Simulation summary

GaAs (#216), Si substituting for As at the As core of a 30° Shockley partial, Burgers vector 1/6⟨112⟩, line along ⟨110⟩, glide plane (111), core structure: glide set, with its core atoms paired along the line, one defect per 16.0 Å of line | HSE06 on r2SCAN geometries (remark: the same calculation in r2SCAN missed its lab check in Si; includes the potential of a charged line, which depends on the cell) | E$_b$ to the dislocation (q = -1, E$_b$ > 0 attractive): 0.64 eV
Hf(NEt2)4 adsorbed on bare Cu2O(111), coverage 0.81 per nm², intact | RPBE-D3//r2SCAN+rVV10 (remark: not checked against measurements) | adsorbate binding energy E$_b$ (more negative = stronger binding): -3.55 eV
bare Mo(110) surface, reaction MoCl5 → MoCl4* + Cl* at a full inhibitor layer of pentanenitrile (bound by BuCN → C5H8N* + ½ H2; 2.6 per nm²), less one molecule per cell,, A = 1.54 nm² per cell | rev-vdW-DF2//r2SCAN+rVV10 (remark: not checked against measurements) | saddle-point energy relative to the isolated reactants: -5.36 eV | ΔE‡ (from the adsorbed state): 0.18 eV | reaction energy before product desorption, relative to the separated reactants: -5.68 eV
loss of Cl from the adsorbed amidinate complex Al(Me-amd)Cl to form Al(Me-amd)* + Cl* on IrAl(110) with a mixed Al–Ir top layer, Me-amd: N,N'-dimethylacetamidinate | harmonic transition-state theory on r2SCAN+rVV10//rev-vdW-DF2 (remark: the same calculation in rev-vdW-DF2 missed its lab check on barriers) | log10 of the forward rate coefficient in s⁻¹ at 200 °C: 8.4 | log10 of the forward rate coefficient in s⁻¹ at 300 °C: 9.6 | log10 of the forward rate coefficient in s⁻¹ at 400 °C: 10.5 | log10 of the reverse reaction rate per site in s⁻¹ at unit coverages and 300 °C: 9.3
Si(100)-(2×1) with one H on each dimer atom and adsorbed BCl$_3$, molecular adsorption, coverage 0.85 nm⁻² | HSE06-D3//r2SCAN+rVV10 (remark: not checked against measurements) | adsorbate binding energy E$_b$ (more negative = stronger binding): -0.36 eV
CH$_3$CH(OH)CH$_2$NCH$_2$(ads) → CH$_3$CH(O)CH$_2$NCH$_2$(ads) + H(ads) on Ni-terminated δ-Ni$_2$Si(100) (axes b < a < c) | optB88-vdW//rev-vdW-DF2 (remark: the same calculation in rev-vdW-DF2 missed its lab check) | activation energy from the adsorbed reactant: 0.88 eV | apparent activation barrier, referenced to the gas-phase reactant: -1.04 eV
reaction Al(CH3)3* → Al(CH3)2* + CH3* on Al-terminated θ-CuAl2(001) precovered with 1.6 dmap per nm², 1.83 nm² cell, dmap: 1-dimethylamino-2-propoxide | harmonic transition-state theory on rev-vdW-DF2 (remark: this method missed its lab check on clean surfaces' barriers; the layer rearranges into a higher form than its reference, and a lower one may exist; may be too fast, as any rise to the separated fragments isn't counted) | log10 of the forward rate coefficient in s⁻¹ at 200 °C: 10.0 | log10 of the forward rate coefficient in s⁻¹ at 300 °C: 10.4 | log10 of the forward rate coefficient in s⁻¹ at 400 °C: 10.8 | log10 of the reactive uptake coefficient at 300 °C, excluding site blocking by the layer: -0.4
bare W(100) surface, one impact of a neutral 15 eV He atom, incident along the normal, on a line that passes 1.18 Å from W at the top and 1.79 Å from W at the top, slab at 0 K, at the moment of the greatest force on the projectile | r2SCAN molecular dynamics (remark: one trajectory, not a mean) | force on the incident particle: 18.6 eV/Å | projectile–nearest W distance: 1.35 Å | projectile depth coordinate measured from the host's highest atom (positive into the solid): -0.56 Å | E$_{kin}$ of the projectile: 8.63 eV
non-crystalline In-Zn oxide of metal composition In:Zn = 2:1, O atom (bonded to 3 In and 1 Zn; 3.20 Å from the defect) at an O vacancy holding two H (charge 0; as two H on metals; the missing O was bonded to 4 In; nearest metals In at 2.1 Å, In at 2.2 Å, In at 2.7 Å, In at 3.0 Å and In at 3.5 Å) | r2SCAN (remark: such values missed their lab check; a learned potential made the glass; the structure isn't a minimum in HSE06) | ¹⁷O QCC (C_Q): -1.36 MHz | asymmetry η$_Q$ of the quadrupole coupling tensor: 0.48
F interstitial in amorphous In-Zn-O (In:Zn = 1:2), fluoride site at q = -1, bond lengths F–Zn 2.03 Å, F–In 2.33 and 2.36 Å, Fermi level at the CBM, relative to ½F$_2$ | HSE06 (relaxed in HSE06) (remark: a learned potential made the glass; not checked against measurements; one site in one model) | formation energy of the defect in the -1 charge state: -2.83 eV
amorphous TiO$_2$ with an OH density of 4.1 per nm², holding the product of O-H* + MoOF$_4$ → O-MoOF$_3$* + HF, reaction MoOF3* + H2 → MoHF3(OH)*, A = 1.46 nm² per cell | r2SCAN+rVV10 (remark: one patch of a glass that a learned potential made; the reference surface relaxed to a lower form) | bond distance of the new H-O bond in the final state: 0.96 Å | bond distance of the new Mo-H bond in the final state: 1.67 Å
first intermediate in the aqueous cleavage of the Si-O bond of SiF-O at a corner of the cube Si8O12, whose other corners bear H (a cluster model of SiO2) by water, 3 further explicit waters, in pure water, associative path; at this point: adduct | B3LYP-D4/C-PCM | Si–O distance to the leaving group: 1.664 Å
gaseous Mo(NtBu)2H2, name: bis(tert-butylimido)dihydridomolybdenum | PBE0-D3(BJ)//ωB97X-D3(BJ) (remark: not checked against measurements) | VIE: 8.63 eV | adiabatic ionization energy: 8.00 eV | E(neutral) − E(anion) with both at the neutral equilibrium geometry: 0.74 eV | adiabatic electron affinity: 1.26 eV | vertical detachment energy (VDE) of the anion: 1.81 eV
a-SiO$_2$ slab with 4.1 surface OH per nm², reaction Ru(PhEt)(Et-chd) → Ru(PhEt)* + Et-chd (Ru(PhEt)(Et-chd) = (1-ethyl-1,4-cyclohexadiene)(ethylbenzene)ruthenium) at a full inhibitor layer of acetic acid (bound by AcOH + OH* → C2H3O2* + H2O; 3.4 per nm²), A = 1.45 nm² per cell | rev-vdW-DF2//r2SCAN+rVV10 (remark: not checked against measurements; from a constrained structure, not a true saddle; one patch of a glass that a learned potential made; the constraint may raise the top; the slab has a lower form; the true top may be higher) | saddle-point energy relative to the isolated reactants: 2.58 eV | ΔE‡ (from the adsorbed state): 3.29 eV | shift of the transition-state energy by the inhibitor, inhibited less uninhibited surface, each at its best site: 2.17 eV
gas-phase ligand exchange via proton transfer NbCl₅ + (CH₃)₂NNH₂ → Nb(CH₃N(CH₃)NH)Cl₄ + HCl | PBE0-D3(BJ)//ωB97X-D3(BJ) (remark: the same calculation in ωB97M-V missed its lab check on transition metals' reaction enthalpies) | ΔH$_r$(T = 298 K): -34.7 kJ mol⁻¹
a-In–Ga–Zn–O with cation ratio In:Ga:Zn = 2:3:1, In atom (neighbours O at 2.10, 2.12, 2.22, 2.25 and 2.64 Å; H at 1.79 Å; nearest metal Ga at 3.25 Å; 1.79 Å from the defect) at interstitial H (charge -1; as H on metal; nearest metals In at 1.8 Å, Ga at 1.8 Å, Zn at 2.8 Å, Ga at 3.0 Å and In at 3.1 Å) | LAK on r2SCAN geometries (remark: such values missed their lab check, which had only other elements; a learned potential made the glass; usually not the lowest form at this charge) | quadrupole coupling constant C_Q of ¹¹⁵In: -293 MHz | asymmetry η$_Q$ of the quadrupole coupling tensor: 0.17
clean Ge(001)-2×1, reaction Sn (second layer) + Ge (top layer) → Sn (top layer) + Ge (second layer) (direct exchange between the top two layers; the two bonded atoms swap places directly, with no adatom or vacancy to help), 2.56 nm² cell | r2SCAN+rVV10 (remark: not checked against measurements; a bare dimer is flat rather than buckled in some state) | reaction energy, E(products) − E(reactants): -0.22 eV | ΔE to the best-site product found: -0.29 eV
wurtzite-structure GaN with 16.7% of its cation sites occupied by B, zero external stress, single Ga$_{40}$B$_8$N$_{48}$ SQS cell, concerted ferroelectric switching via layered hexagonal geometry | HSE06 on r2SCAN+rVV10 geometries | calculated energy gap (at the transition state): 2.85 eV
amorphous InGaZnO4 of low density (5.53 g/cm³), O atom (bonded to 2 In and 1 Ga; 2.77 Å from the defect) at an O vacancy holding one H (charge +1; as H on metal; the missing O was bonded to 1 In and 2 Ga; nearest metals Ga at 1.8 Å, Ga at 1.8 Å, In at 2.2 Å, Zn at 3.4 Å and In at 3.4 Å) | HSE06 on r2SCAN geometries (remark: such values missed their lab check; a learned potential made the glass; the sign means little, as η is near 1) | ¹⁷O QCC (C_Q): 4.29 MHz
a-HfO$_2$ slab with 6.7 surface OH per nm², reaction O-H* + AlMe3 → O-AlMe2* + CH4 (AlMe3 = trimethylaluminium), A = 1.19 nm² per cell | rev-vdW-DF2//r2SCAN+rVV10 (remark: not checked against measurements; one patch of a glass that a learned potential made) | reaction energy before product desorption, relative to the separated reactants: -3.13 eV | overall energy change of reaction from isolated reactants to isolated products: -2.94 eV | desorption energy of the gaseous by-product: 0.19 eV
*SiClF → *SiCl + *F on NiSi$_2$(111) (Si-terminated) | optB88-vdW//rev-vdW-DF2 (remark: the same calculation in rev-vdW-DF2 missed its lab check) | activation energy from the adsorbed reactant: 0.68 eV
N_O in amorphous In-Ga-Zn-O (In:Ga:Zn = 2:1:1), oxygen site, original nearest neighbors: Zn 1.97 Å, In 2.16 Å, In 2.18 Å, In 2.26 Å | HSE06 (relaxed in HSE06) (remark: a learned potential made the glass; not checked against measurements, and a related check on crystals missed; one site in one model) | effective correlation energy U: 0.04 eV
hydroxylated monoclinic ZrO2(-111), with 4.5 bridging OH per nm², reaction MoCl5 → MoCl4* + Cl* at a full inhibitor layer of acetic acid (bound by AcOH + OH* → C2H3O2* + H2O; 4.5 per nm²), less one molecule per cell,, 1.33 nm² cell, gas at 10 Pa | transition-state theory on HSE06-D3(BJ)//r2SCAN+rVV10 (remark: not checked against measurements; a higher saddle may lie on the way; an unconfirmed saddle; with estimated vibrations) | log10 of the first-order rate constant for reaction of the adsorbed species, in s⁻¹, at 400 °C: 7.8
a-In–Ga–Zn–O with cation ratio In:Ga:Zn = 2:1:2, O atom (bonded to 3 Zn; 3.92 Å from the defect) at interstitial H (charge -1; as a hydroxyl; nearest metals Zn at 2.3 Å, Zn at 2.4 Å, In at 2.5 Å, In at 2.7 Å and In at 3.3 Å) | HSE06 on r2SCAN geometries (remark: such values missed their lab check; a learned potential made the glass; metals trap two of the electrons, and in HSE06 such forms are almost never as stable as charge +1; includes a lasting rearrangement of the glass) | ¹⁷O QCC (C_Q): 4.04 MHz